InLi₂IO₆ (R3, #146) by DFT-HSE06 → computed bandgap energy 3.46 eV
CsAg2P6O18 (C2/m) by DFT-r2SCAN → computed bandgap energy 0.00 eV
C₁₂H₁₀HgSe₂ (P2₁/c, #14) by DFT-HSE06 → computed bandgap energy 2.97 eV
AuCuZr₂ (Pmma, #51) by DFT-r2SCAN → computed bandgap energy 0.00 eV
SrLa2O4 (Cmcm) by DFT-HSE06 → computed bandgap energy 4.05 eV
skutterudite iron triantimonide by DFT-r2SCAN → computed bandgap energy 0.00 eV [experiment: FeSb3 (skutterudite, Im-3): band gap 0.02 eV (approximate, from transport; annealed multilayer film, electrical transport)]
AuPtSb (C2/m, #12) by DFT-r2SCAN → computed bandgap energy 0.00 eV
AgTi₂As₃O₁₂ (R-3c, #167) by DFT-HSE06 → computed bandgap energy 3.56 eV
YbAcS3 (Cmcm) by DFT-HSE06 → computed bandgap energy 1.80 eV
BaPrMn2O6 (P4/mmm) by r2SCAN+U (remark: 4f levels left out) → computed bandgap energy 0.00 eV
Bi3ScO6 (R-3) by DFT-HSE06 → computed bandgap energy 3.46 eV
Ti2Fe2Cu2GaAl (P-4m2) by DFT-r2SCAN → computed bandgap energy 0.00 eV
C₁₂H₁₂N₂O₄ (Cc, #9) by DFT-HSE06 → computed bandgap energy 4.45 eV
NaTi2(P2O7)2 (P1) by r2SCAN+U → computed bandgap energy 0.89 eV
CuBa₂SbO₆ (I4/mmm, #139) by DFT-HSE06 → computed bandgap energy 0.94 eV
Hg₂LiKBr₆ (R-3, #148) by DFT-HSE06 → computed bandgap energy 3.49 eV
CeTlRbCl₆ (P-31c, #163) by r2SCAN+rVV10 → computed bandgap energy 1.25 eV
La3IrIn3Ge2 (P-62m) by DFT-r2SCAN → computed bandgap energy 0.00 eV
Y₄BCl₆ (Pbam, #55) by DFT-HSE06 → computed bandgap energy 0.00 eV
CdLi₂I₄ (I-4, #82) by DFT-HSE06 → computed bandgap energy 3.96 eV
C₁₃H₁₂ClNO (P2₁, #4) by DFT-HSE06 → computed bandgap energy 2.77 eV
Pt₄Pd₂Rh₃ (C2/m, #12) by DFT-r2SCAN → computed bandgap energy 0.00 eV
SbPO₄ (antimony(III) phosphate) (Cmcm, #63) by DFT-HSE06 → computed bandgap energy 5.02 eV
ScFeSr₂AsO₃ (P4/nmm, #129) by DFT-r2SCAN → computed bandgap energy 0.55 eV